Calculated properties

We ran SCAN0 on orthorhombic Ba5SrTa2N6 (Amm2, #38) (remark: doubtful: it includes the strain energy of another functional's geometry) and found that its enthalpy of mixing ΔH_mix from the Cmcm end members Sr3TaN3 and Ba3TaN3 is 14.58 meV/atom.